Relaxed structures from a DFT study of Ti on Ga's site at the As core of the 30° Shockley partial in GaAs (F-43m)

They can include metastable forms and reference structures, such as a clean host or a free molecule. Learned potentials proposed many of the starting structures, and made any amorphous part.

The defect in the dipole's cell (As288Ga287Ti, charge -3, net moment 2 μB), relaxed in r2SCAN:
576
Lattice="21.4436 -19.6645 0.9696 20.3312 19.6645 -0.8532 0 0 16.0337" pbc="T T T"
As 12.489 9.399 -0.356
Ga 28.728 10.236 -0.285
As 17.193 6.127 -0.18
As 24.153 6.126 -0.151
Ga 26.458 6.945 -0.204
As 19.487 9.392 -0.162
As 26.43 9.393 -0.208
Ga 14.821 10.208 -0.23
Ga 21.802 10.208 -0.155
As 14.85 12.672 -0.204
As 21.92 2.852 -0.07
Ga 17.262 3.671 -0.118
Ga 24.219 3.675 -0.096
Ga 19.509 6.938 -0.149
As 21.804 12.66 -0.119
Ga 17.18 13.484 -0.13
Ga 24.117 13.48 -0.145
As 24.135 15.928 -0.068
Ga 15.202 0.4 0.05
Ga 22.038 0.399 0.042
As 17.24 15.94 -0.045
Ga 19.57 16.774 -0.017
As 12.961 -0.477 0.138
Ga 26.858 -2.856 0.238
Ga 12.992 -2.93 0.275
As 31.639 -3.581 0.395
Ga 10.737 -6.295 0.457
Ga 31.621 -6.065 0.496
As 10.756 -3.893 0.474
As 8.397 -7.001 0.601
Ga 6.106 -2.908 0.734
Ga 33.996 -2.804 0.861
As 6.13 -0.452 0.906
Ga 3.897 0.424 0.974
As 41.185 -0.426 1.099
Ga 38.909 0.412 1.159
As 4.177 2.875 1.192
As 34.157 -0.361 1.279
Ga 6.537 3.649 1.29
As 6.645 6.126 1.382
Ga 34.487 3.751 1.506
As 34.527 6.191 1.536
Ga 8.996 6.942 1.583
Ga 11.324 10.254 1.621
As 11.435 2.793 1.702
As 32.187 2.999 1.675
As 13.682 6.119 1.732
Ga 29.908 7.002 1.671
As 29.896 9.436 1.693
As 9.561 -0.617 1.843
Ga 13.731 3.647 1.799
As 27.622 6.138 1.791
Ga 16.001 6.935 1.808
As 15.998 9.397 1.787
As 22.964 9.393 1.844
Ga 18.32 10.21 1.84
Ga 25.274 10.212 1.806
As 25.27 12.659 1.839
As 18.443 2.856 1.913
As 25.382 2.858 1.913
Ga 20.746 3.672 1.921
Ga 27.677 3.683 1.851
As 20.682 6.125 1.863
Ga 22.991 6.941 1.854
As 18.335 12.667 1.876
Ga 20.655 13.486 1.896
As 30.039 -0.405 1.956
Ga 25.517 0.405 2.012
As 20.698 15.94 1.978
Ga 23.016 16.775 1.963
As 16.324 -0.423 2.083
As 23.22 -0.42 2.053
Ga 11.775 0.383 2.085
Ga 18.6 0.406 2.054
As 18.719 -16.789 2.21
Ga 21.035 -15.96 2.18
As 21.046 -3.687 2.193
Ga 16.421 -2.874 2.203
Ga 23.355 -2.872 2.194
As 21.106 -13.504 2.253
Ga 16.501 -12.669 2.311
Ga 23.432 -12.691 2.267
As 16.505 -10.221 2.333
As 23.453 -10.231 2.293
Ga 18.815 -9.407 2.29
Ga 25.782 -9.422 2.344
As 18.793 -6.955 2.273
As 25.769 -6.96 2.312
Ga 14.172 -6.166 2.335
Ga 21.104 -6.14 2.258
As 14.14 -3.722 2.284
As 28.049 -3.675 2.287
Ga 30.37 -2.818 2.322
Ga 11.891 -9.463 2.445
Ga 28.093 -6.133 2.381
Ga 9.582 -3.007 2.433
Ga 32.166 0.659 2.377
As 30.441 -10.243 2.476
As 11.889 -7.04 2.454
As 32.79 -6.93 2.536
Ga 7.245 -6.177 2.626
As 7.257 -3.743 2.693
Ga 35.131 -6.149 2.758
As 35.185 -3.69 2.844
Ga 37.541 -2.89 2.94
Ga 7.407 0.361 2.87
As 2.781 -0.427 2.967
Ga 0.516 0.417 3.028
As 37.777 -0.436 3.151
Ga 35.499 0.368 3.248
As 7.717 2.771 3.234
As 35.61 2.857 3.462
As 10.16 6.092 3.591
Ga 33.38 6.999 3.563
Ti 10.135 3.524 3.72
Ga 31.082 3.855 3.691
As 31.05 6.268 3.681
Ga 12.464 6.942 3.7
As 12.503 9.42 3.65
Ga 28.738 10.238 3.718
As 28.84 2.866 3.844
As 17.192 6.126 3.827
Ga 26.463 6.956 3.801
As 19.489 9.393 3.846
As 26.435 9.403 3.799
Ga 14.826 10.227 3.778
As 14.848 12.69 3.807
As 14.942 2.851 3.857
As 21.918 2.854 3.937
Ga 17.247 3.668 3.895
Ga 24.216 3.674 3.911
As 24.159 6.128 3.856
Ga 19.506 6.938 3.859
Ga 21.805 10.212 3.853
As 21.813 12.665 3.887
Ga 17.179 13.492 3.884
Ga 24.127 13.491 3.859
As 24.166 15.938 3.931
Ga 22.054 0.402 4.048
Ga 28.91 0.385 3.981
As 17.231 15.947 3.977
Ga 19.561 16.777 4
As 12.856 -0.44 4.145
As 19.762 -0.416 4.072
As 26.626 -0.418 4.06
Ga 15.122 0.402 4.051
As 22.172 -16.786 4.177
Ga 17.573 -15.964 4.233
Ga 24.513 -15.966 4.196
As 17.578 -3.689 4.218
As 24.531 -3.692 4.224
Ga 19.875 -2.868 4.186
As 17.64 -13.505 4.299
As 24.588 -13.506 4.272
Ga 19.953 -12.686 4.267
Ga 26.936 -12.714 4.35
As 19.968 -10.229 4.293
Ga 15.351 -9.407 4.349
Ga 22.287 -9.415 4.293
As 15.33 -6.963 4.338
As 22.268 -6.959 4.273
Ga 17.631 -6.138 4.278
Ga 24.589 -6.147 4.3
Ga 12.955 -2.887 4.267
Ga 26.847 -2.863 4.256
As 13.049 -10.233 4.44
As 26.956 -10.239 4.36
As 29.296 -6.931 4.411
Ga 10.718 -6.197 4.443
As 10.695 -3.773 4.45
As 31.655 -3.581 4.401
Ga 29.288 -9.409 4.465
Ga 31.627 -6.066 4.503
As 8.402 -6.99 4.603
Ga 6.143 -2.873 4.74
Ga 34.035 -2.844 4.856
As 6.269 -0.433 4.91
Ga 4.005 0.403 4.95
Ga 32.25 0.654 4.861
As 41.142 -0.424 5.138
Ga 38.859 0.412 5.207
As 4.222 2.861 5.222
As 34.37 -0.429 5.278
Ga 6.607 3.605 5.269
As 6.659 6.098 5.381
Ga 34.508 3.757 5.486
As 34.535 6.196 5.545
Ga 9.002 6.937 5.545
As 32.224 2.979 5.639
Ga 11.325 10.253 5.626
As 9.47 -0.567 5.699
As 13.684 6.112 5.727
Ga 29.903 7.02 5.711
As 29.892 9.453 5.715
As 11.502 2.728 5.782
Ga 27.668 3.692 5.829
As 27.618 6.147 5.8
Ga 15.999 6.934 5.813
As 16 9.397 5.791
Ga 18.322 10.209 5.847
Ga 25.275 10.218 5.814
As 25.275 12.664 5.846
As 30.239 -0.348 5.95
As 18.44 2.858 5.922
As 25.375 2.86 5.922
Ga 13.753 3.636 5.862
Ga 20.744 3.671 5.931
As 20.683 6.125 5.87
Ga 22.992 6.943 5.86
As 22.966 9.395 5.852
As 18.343 12.666 5.881
Ga 20.663 13.489 5.9
Ga 25.479 0.406 6.049
As 20.716 15.942 5.98
Ga 23.037 16.78 5.959
As 16.293 -0.418 6.076
As 23.193 -0.422 6.079
Ga 18.579 0.406 6.056
As 18.709 -16.789 6.223
Ga 21.029 -15.961 6.193
As 21.039 -3.687 6.207
Ga 16.398 -2.867 6.21
Ga 23.348 -2.873 6.207
Ga 11.65 0.318 6.173
As 21.105 -13.504 6.263
Ga 16.506 -12.663 6.319
Ga 23.432 -12.688 6.276
As 16.506 -10.216 6.346
As 23.456 -10.228 6.3
Ga 18.815 -9.404 6.302
Ga 25.787 -9.417 6.349
As 18.789 -6.952 6.287
As 25.778 -6.953 6.318
Ga 14.157 -6.142 6.341
Ga 21.1 -6.14 6.27
As 14.11 -3.698 6.283
As 28.073 -3.656 6.291
Ga 30.398 -2.782 6.321
As 11.865 -6.989 6.445
Ga 28.105 -6.12 6.388
As 30.443 -10.246 6.503
Ga 11.879 -9.422 6.451
As 32.787 -6.931 6.549
Ga 9.548 -2.85 6.457
Ga 7.248 -6.163 6.63
As 7.265 -3.735 6.703
Ga 35.127 -6.147 6.779
As 35.171 -3.687 6.881
As 2.834 -0.422 6.941
Ga 37.523 -2.878 6.962
Ga 7.624 0.332 6.981
Ga 0.564 0.416 7.016
As 37.697 -0.418 7.207
Ga 35.405 0.445 7.337
As 7.824 2.805 7.305
As 35.595 2.903 7.481
Ga 10.216 3.559 7.646
As 10.169 6.064 7.596
Ga 33.373 7.002 7.568
Ga 31.082 3.737 7.675
As 31.07 6.188 7.677
Ga 12.488 6.921 7.701
As 12.495 9.403 7.657
Ga 28.73 10.259 7.728
As 28.812 2.89 7.84
As 17.195 6.129 7.834
Ga 26.459 6.953 7.812
As 26.433 9.404 7.808
Ga 14.825 10.212 7.783
As 14.854 12.676 7.813
Ga 28.996 0.445 7.913
As 14.974 2.846 7.885
As 21.916 2.854 7.949
Ga 17.268 3.672 7.918
Ga 24.217 3.677 7.921
As 24.154 6.13 7.866
Ga 19.51 6.941 7.868
As 19.492 9.397 7.855
Ga 21.807 10.216 7.861
As 21.817 12.669 7.896
Ga 17.185 13.486 7.887
Ga 24.131 13.498 7.865
As 24.17 15.947 7.941
As 26.698 -0.406 8.035
As 17.248 15.942 7.974
Ga 19.582 16.775 8.002
As 19.727 -0.416 8.087
Ga 15.118 0.393 8.069
Ga 22.023 0.401 8.066
As 22.183 -16.786 8.181
Ga 17.576 -15.96 8.248
Ga 24.522 -15.966 8.195
As 17.557 -3.684 8.227
As 24.542 -3.686 8.228
Ga 19.859 -2.868 8.196
As 12.86 -0.457 8.176
As 17.641 -13.502 8.309
As 24.594 -13.506 8.276
Ga 19.955 -12.685 8.276
Ga 26.944 -12.718 8.337
As 19.973 -10.228 8.3
Ga 22.291 -9.414 8.3
As 15.311 -6.953 8.346
As 22.275 -6.957 8.279
Ga 17.616 -6.135 8.288
Ga 24.595 -6.143 8.304
Ga 12.945 -2.893 8.297
Ga 26.859 -2.855 8.256
As 13.031 -10.216 8.447
As 26.957 -10.243 8.364
Ga 15.339 -9.401 8.357
As 29.291 -6.929 8.424
As 31.64 -3.583 8.414
Ga 29.285 -9.405 8.476
Ga 10.706 -6.16 8.453
Ga 31.622 -6.067 8.514
As 10.671 -3.738 8.452
As 8.398 -6.976 8.611
Ga 6.149 -2.864 8.739
Ga 33.996 -2.806 8.88
As 6.268 -0.409 8.918
Ga 4.002 0.413 8.952
As 41.202 -0.427 9.13
Ga 38.922 0.411 9.186
As 4.244 2.871 9.217
As 34.155 -0.364 9.297
Ga 6.627 3.648 9.282
As 6.652 6.122 9.391
Ga 34.485 3.751 9.522
As 34.527 6.192 9.55
Ga 9 6.91 9.562
Ga 11.328 10.247 9.633
As 11.422 2.785 9.745
As 32.185 3 9.691
As 13.685 6.119 9.74
Ga 29.909 7.013 9.687
As 29.892 9.45 9.707
As 9.438 -0.557 9.809
Ga 13.725 3.652 9.831
As 27.624 6.144 9.807
Ga 16.007 6.935 9.823
As 15.999 9.398 9.802
Ga 25.274 10.217 9.822
As 18.444 2.853 9.941
As 25.384 2.861 9.928
Ga 20.748 3.669 9.945
Ga 27.679 3.688 9.867
As 20.68 6.124 9.88
Ga 22.99 6.942 9.871
As 22.964 9.394 9.861
Ga 18.322 10.212 9.856
As 18.342 12.67 9.892
As 25.271 12.663 9.854
Ga 20.665 13.492 9.91
As 30.039 -0.405 9.971
Ga 25.517 0.408 10.027
As 20.72 15.946 9.994
Ga 23.045 16.783 9.97
As 16.254 -0.418 10.116
As 23.221 -0.42 10.066
Ga 11.614 0.339 10.146
Ga 18.552 0.4 10.081
As 18.723 -16.79 10.228
Ga 21.04 -15.963 10.197
As 21.045 -3.687 10.206
Ga 16.387 -2.867 10.228
Ga 23.354 -2.872 10.209
As 21.111 -13.506 10.27
Ga 16.501 -12.667 10.326
Ga 23.437 -12.691 10.281
As 16.505 -10.219 10.346
As 23.454 -10.231 10.308
Ga 18.815 -9.406 10.305
As 18.792 -6.954 10.286
As 25.77 -6.962 10.325
Ga 21.103 -6.14 10.273
As 14.096 -3.698 10.311
As 28.049 -3.675 10.304
Ga 30.37 -2.819 10.339
Ga 25.783 -9.424 10.353
Ga 14.148 -6.141 10.36
Ga 28.093 -6.132 10.4
Ga 32.164 0.66 10.392
As 30.451 -10.266 10.502
Ga 11.868 -9.394 10.463
As 11.84 -6.948 10.471
Ga 9.532 -2.851 10.475
As 32.791 -6.936 10.554
Ga 7.243 -6.171 10.638
As 7.259 -3.741 10.706
Ga 35.132 -6.152 10.775
As 35.186 -3.693 10.862
Ga 37.543 -2.893 10.956
As 2.864 -0.417 10.97
Ga 0.575 0.414 11.043
Ga 7.565 0.381 10.96
As 37.776 -0.439 11.168
Ga 35.498 0.366 11.264
As 7.782 2.833 11.326
As 35.61 2.854 11.474
Ga 10.159 3.575 11.648
As 10.161 6.07 11.62
Ga 33.376 7.008 11.567
Ga 31.082 3.856 11.705
As 31.05 6.27 11.694
Ga 12.488 6.918 11.719
As 12.492 9.401 11.669
Ga 28.74 10.238 11.736
As 17.188 6.121 11.845
Ga 26.464 6.958 11.818
As 26.435 9.406 11.815
Ga 14.822 10.214 11.794
As 14.845 12.681 11.824
As 14.928 2.843 11.876
As 28.84 2.868 11.858
Ga 17.245 3.663 11.919
Ga 24.222 3.675 11.928
As 24.16 6.128 11.872
Ga 19.506 6.935 11.877
As 19.488 9.392 11.863
Ga 21.805 10.213 11.869
As 21.817 12.668 11.904
Ga 17.178 13.487 11.899
Ga 24.133 13.493 11.876
Ga 28.911 0.386 11.995
As 21.925 2.853 11.955
As 17.234 15.944 11.992
As 24.175 15.947 11.955
Ga 19.566 16.775 12.011
As 19.761 -0.42 12.075
As 26.628 -0.417 12.073
Ga 15.05 0.392 12.11
Ga 22.054 0.4 12.058
As 22.191 -16.786 12.188
Ga 17.571 -15.965 12.246
Ga 24.533 -15.967 12.194
As 17.574 -3.692 12.225
As 24.533 -3.694 12.236
Ga 19.873 -2.871 12.198
As 12.743 -0.437 12.221
As 17.641 -13.507 12.312
As 24.594 -13.506 12.286
Ga 19.955 -12.687 12.279
As 19.97 -10.23 12.305
Ga 22.288 -9.415 12.307
As 15.327 -6.965 12.344
As 22.27 -6.959 12.286
Ga 17.629 -6.141 12.29
Ga 24.59 -6.149 12.313
Ga 12.929 -2.879 12.32
Ga 26.847 -2.861 12.271
Ga 26.936 -12.703 12.352
As 13.043 -10.221 12.434
As 26.955 -10.233 12.372
Ga 15.35 -9.408 12.36
As 29.297 -6.936 12.427
As 31.655 -3.583 12.418
Ga 29.291 -9.416 12.479
Ga 10.679 -6.123 12.497
Ga 31.627 -6.069 12.519
As 10.63 -3.667 12.515
As 8.391 -6.987 12.622
Ga 6.166 -2.896 12.752
Ga 34.034 -2.846 12.872
As 6.345 -0.436 12.927
Ga 32.248 0.655 12.876
Ga 4.054 0.415 12.984
As 41.156 -0.424 13.137
Ga 38.868 0.412 13.215
As 4.24 2.875 13.23
As 34.366 -0.43 13.292
Ga 6.603 3.677 13.311
As 6.646 6.141 13.405
Ga 34.507 3.756 13.495
As 34.535 6.195 13.547
Ga 8.994 6.919 13.592
Ga 11.326 10.249 13.646
As 11.374 2.776 13.741
As 32.224 2.98 13.654
Ga 29.904 7.014 13.727
As 29.892 9.447 13.731
Ga 13.711 3.63 13.844
Ga 27.671 3.69 13.846
As 13.671 6.103 13.758
As 27.618 6.144 13.816
Ga 15.999 6.924 13.834
As 15.993 9.388 13.81
Ga 25.271 10.207 13.832
As 18.447 2.853 13.935
As 25.378 2.859 13.938
Ga 20.751 3.669 13.946
As 20.682 6.123 13.887
Ga 22.992 6.939 13.876
As 22.962 9.39 13.869
Ga 18.318 10.203 13.864
As 18.339 12.661 13.898
As 25.262 12.652 13.869
Ga 20.66 13.485 13.917
As 30.238 -0.347 13.965
As 20.71 15.94 13.996
Ga 23.029 16.778 13.976
As 16.312 -0.428 14.079
As 23.198 -0.424 14.087
Ga 18.595 0.401 14.061
Ga 25.483 0.406 14.063
As 18.709 -16.788 14.234
Ga 21.028 -15.961 14.197
As 21.044 -3.691 14.216
Ga 16.412 -2.878 14.223
Ga 23.352 -2.875 14.22
As 21.105 -13.504 14.276
Ga 16.507 -12.667 14.33
Ga 23.432 -12.685 14.288
As 23.454 -10.225 14.315
Ga 18.817 -9.407 14.314
As 18.793 -6.957 14.296
As 25.777 -6.952 14.333
Ga 21.103 -6.143 14.283
As 14.127 -3.721 14.291
As 28.072 -3.655 14.306
Ga 30.398 -2.781 14.336
Ga 11.615 0.363 14.287
As 16.508 -10.221 14.354
Ga 25.784 -9.415 14.364
As 11.87 -7.006 14.442
Ga 14.167 -6.165 14.354
Ga 28.104 -6.118 14.401
As 30.449 -10.261 14.513
Ga 11.881 -9.439 14.452
As 32.787 -6.934 14.565
Ga 9.535 -2.995 14.639
Ga 7.238 -6.202 14.653
As 7.232 -3.771 14.741
Ga 35.126 -6.15 14.794
As 35.17 -3.689 14.896
As 2.833 -0.421 14.949
Ga 37.521 -2.879 14.974
Ga 0.558 0.416 15.019
Ga 7.341 0.419 15.023
As 37.694 -0.417 15.212
As 9.519 -0.618 15.312
Ga 35.403 0.447 15.347
As 7.75 2.844 15.336
As 35.594 2.906 15.494
As 10.149 6.07 15.636
Ga 33.378 6.985 15.575
Ga 10.169 3.571 15.689
Ga 31.082 3.733 15.692
As 31.07 6.182 15.693
Ga 12.479 6.916 15.737
Ga 28.995 0.444 15.93
As 14.961 2.844 15.874
As 28.811 2.888 15.858
As 19.749 -0.42 16.09
As 26.696 -0.407 16.052
As 22.169 -16.786 16.187
Ga 24.499 -15.96 16.196
As 17.576 -3.694 16.235
As 24.541 -3.687 16.244
Ga 19.874 -2.871 16.208
Ga 17.576 -15.959 16.262
As 17.639 -13.501 16.324
As 24.588 -13.501 16.29
Ga 19.954 -12.685 16.29
As 19.972 -10.228 16.316
Ga 22.291 -9.414 16.318
As 22.274 -6.957 16.296
Ga 17.628 -6.145 16.299
Ga 24.595 -6.144 16.322
Ga 26.932 -12.702 16.376
As 13.04 -10.24 16.445
As 26.952 -10.231 16.383
Ga 15.346 -9.418 16.369
As 15.327 -6.972 16.354
As 29.29 -6.926 16.434
Ga 29.283 -9.401 16.485
